DFT results

DFT (r2SCAN) predicts that a Zn atom (bonded to 4 O and 1 H; to 5 O without the defect; 1.92 Å from the defect) at interstitial H (charge -1; as H on metal; nearest metals In at 1.9 Å, Zn at 1.9 Å, Zn at 2.5 Å, In at 3.2 Å and In at 3.3 Å) in a-InGaZnO₄ (cooling rate 3 K/ps) (remark: not checked against measurements; a learned potential made the glass; usually not the lowest form at this charge; includes a lasting rearrangement of the glass; without the cell's charged background, about 0.2 eV higher per unit of positive charge; with the core hole its sign may differ) has a Zn 1s BE shift (initial state only) vs. mean Zn BE of the defect-free film of 0.18 eV and an initial-state zinc 1s core-electron binding energy minus that of the same atom without the defect of 0.40 eV.